| Compound | Symmetry | Theory | Remark | Formation energy [eV/atom] | experiment |
|---|---|---|---|---|---|
| RuPN | Pmn21, orthorhombic | OFR2 | - | -0.3 | - |
| Mg2In4AlZnSn4 | I222, orthorhombic | HSE06 | doubtful: it includes the strain energy of another functional's geometry | 0.0 | - |
| AgIn2SbTe2 | Cmc21, orthorhombic | TM | doubtful: it includes the strain energy of another functional's geometry | 0.0 | - |
| InGa3AlSb5 (indium gallium aluminum antimonide) | Cm, monoclinic | PET-OMat-S (machine-learned potential) | - | -0.1 | - |
| μ-phase Ta7Ni6 | - | MACE-MPA-0 (machine-learned potential) | - | -0.3 | - |
| Hf2ZnC (hafnium zinc carbide) | R-3m, rhombohedral | HSE06 | doubtful: it includes the strain energy of another functional's geometry | -0.6 | - |
| MgHfZn intermetallic | P4/nmm, tetragonal | r²SCAN | - | -0.1 | - |
| Mg3Zn5CdSe9 (magnesium zinc cadmium selenide) | P31m, trigonal | PET-MAD-S 1.6 (machine-learned potential) | - | -1.0 | - |
| ZnAs2 | P21/c | r2SCAN+rVV10+SOC | doubtful: it includes the strain energy of another functional's geometry | -0.2 | formation enthalpy -7.6 kcal/mol (298 K) |
| Mg3Y4Bi | R-3m | PBEsol | - | -0.3 | - |
| Cr3PtAu4 intermetallic | Cmmm, orthorhombic | HSE06 | not the ground state | -0.1 | - |
| Fr2GeAs2 | Ibam, orthorhombic | HSE06 | - | -0.4 | - |
| NbPdSi | Pnma | r2SCAN+D3(BJ)-ATM | - | -0.7 | - |
| Rh3Ni2Pt2 intermetallic | Cmcm, orthorhombic | PET-OMat-S (machine-learned potential) | - | 0.0 | - |
| Ba2SrCaTi4O12 | I4mm, tetragonal | PBEsol | - | -3.3 | - |
| Au4Cu2Zn3 | C2/m | r²SCAN | - | -0.2 | - |
| HfSn3S4Se2Te2 | Cm, monoclinic | rev-vdW-DF2 | - | -0.6 | - |
| Ag2Hg6BiSbO12 | R-3, rhombohedral | WC | doubtful: it includes the strain energy of another functional's geometry | -0.6 | - |
| Sr4AsP3F4 | Cm, monoclinic | PET-MAD-S 1.6 (machine-learned potential) | - | -2.6 | - |
| Ga6Al2P4SbAs3 | Cm, monoclinic | PET-OMat-S (machine-learned potential) | - | -0.4 | - |
| MgP4 (magnesium phosphide) | P21/c, monoclinic | PBEsol | - | -0.3 | - |
| MgMnAu2 | P4/mmm | mBEEF | doubtful: it includes the strain energy of another functional's geometry | -0.6 | - |
| Zn4SSeTe2 | I-42m, tetragonal | PBEsol | - | -0.5 | - |
| MgCu2SnSe4 | P-42m | vdW-DF-C09 | - | -0.4 | - |
| Zr2PdGa intermetallic | P4/mmm, tetragonal | HSE06 | doubtful: it includes the strain energy of another functional's geometry | -0.6 | - |
| Ir3Ni3GeSi5 | Pmm2, orthorhombic | SCAN+rVV10 | doubtful: it includes the strain energy of another functional's geometry | -0.4 | - |
| Zr2Ti2Fe2As3 (zirconium titanium iron arsenide) | Amm2, orthorhombic | PET-OMat-S (machine-learned potential) | doubtful: it relaxed to a cell whose proportions differ from the given one's by over 8% | -0.8 | - |
| Hg4BiS2Cl5 | P21 | r²SCAN | - | -0.7 | - |
| Fe2Pt2PdNi intermetallic | Cm, monoclinic | HSE06 | doubtful: it includes the strain energy of another functional's geometry | -0.4 | - |
| AsSb2P3 | Cm, monoclinic | rev-vdW-DF2 | - | 0.1 | - |
| Ta5Mo3 intermetallic | C2/m, monoclinic | r2SCAN+SOC | doubtful: it includes the strain energy of another functional's geometry | -0.2 | - |
| Zr5Cu2Al intermetallic | I4/mmm, tetragonal | r2SCAN+D3(BJ)-ATM+SOC | doubtful: it includes the strain energy of another functional's geometry | -0.2 | - |